Simulation summary

Formula	Space group	System	Theory	Remark	Heat of formation [eV atom⁻¹]	observed
Cu₂WP₂Cl₂	Fmm2, orthorhombic	sheet, 1L	PBE+D3(BJ)	-	0.1	-
TiSnS₄	Imma, orthorhombic	-	LDA	doubtful: it includes the strain energy of another functional's geometry	-0.9	-
Cu5Zn2	R-3m	-	PBE	-	0.0	-
rock salt calcium monotelluride	-	-	PBEsol	-	-1.6	formation enthalpy = -263.6 kJ/mol (B1, 298.15 K)
SnPtSe₄	P2/m, monoclinic	-	PBE+D3(BJ)	-	-0.4	-
diarsenic triselenide	-	sheet	PBEsol	doubtful: it includes the strain energy of another functional's geometry	0.0	-
NbMoSi₃C₅	Cm, monoclinic	-	PBEsol	-	0.2	-
Ta₂NbW₃C₅	P1, triclinic	-	PBEsol	-	-0.3	-
ilmenite cadmium metastannate	R3̄, rhombohedral	-	PBE+D3(BJ)	-	-1.5	-
Ti₂N₂O	Cmc2₁, orthorhombic	-	PBE	-	-1.9	-
In₂AlSb₃	I4̄m2, tetragonal	-	SevenNet-0 (machine-learned potential)	-	-0.1	-
GeSb₂Se₂Te₂	R3̄m, rhombohedral	-	PBEsol	-	-0.1	-
Sb₄Se₃TeS₂	Pm, monoclinic	-	PBE+D3(BJ)	-	-0.3	-
Cs2TiBrICl4	I4mm	-	PET-OMat-S (machine-learned potential)	-	-1.9	-
TaMo₃N₄	P6̄m2, hexagonal	-	PBE	doubtful: it includes the strain energy of another functional's geometry	-0.6	-
InGa₂AlP₄	Cm, monoclinic	-	MACE-MPA-0 (machine-learned potential)	-	-0.4	-
Bi2O2Te	I4/mmm	-	r²SCAN	-	-1.0	-
InGa₂AlO₆	Cm, monoclinic	-	WC	doubtful: it includes the strain energy of another functional's geometry	-2.0	-
Ta2Mo2Se5S3	-	sheet	PET-OMat-S (machine-learned potential)	-	-0.8	-
PbHfSi₃O₉	P6̄c2, hexagonal	-	PBEsol	-	-2.8	-
zirconium(IV) silicate	I4₁/amd, tetragonal	-	SevenNet-l3i5 (machine-learned potential)	-	-3.1	formation enthalpy = -2033.4 kJ/mol, or -3.5125 eV/atom (zircon)
WNi4	I4/m	-	PBEsol	-	-0.1	-
GaAl₃O₆	R3, rhombohedral	-	SevenNet-0 (machine-learned potential)	-	-2.7	-
VGe₂Sb	R3m, rhombohedral	-	PET-OMAD-S (machine-learned potential)	-	0.2	-